| crystal | space group | case | theory | remark | energy of formation [eV] |
|---|---|---|---|---|---|
| Ge7 Sn5 | P3m1 | neutral copper in an interstitial position, 36-site supercell, μ_Sn at the Sn-rich limit | LAK | doubtful: it includes the strain energy of another functional's geometry | 1.7 |
| Ag1 Pd2 Sc1 | P4/mmm | neutral palladium-on-silver antisite defect, relative to the pure elements, supercell of 32 atoms | GGA-PBEsol | - | -1.2 |